* Y8As3PS4 in R-3m: r2SCAN meta-GGA unscreened free-carrier plasma energy ħω_p 4.63 eV, unscreened plasma energy (minimum over polarisation directions) 4.56 eV, lowest plasmon excitation energy 1.77 eV, transparency window width above the plasmon energy 0.28 eV, fraction of incident sunlight absorbed by an opaque specimen 48 %, light transmittance τ_v of a 10 nm layer 77 %